| Formula | Symmetry | System | Theory | Calculated band gap [eV] |
|---|---|---|---|---|
| Si4Ge3Sn | Pm | -1.5% biaxial strain in the (100) plane | PW91 | 0.00 |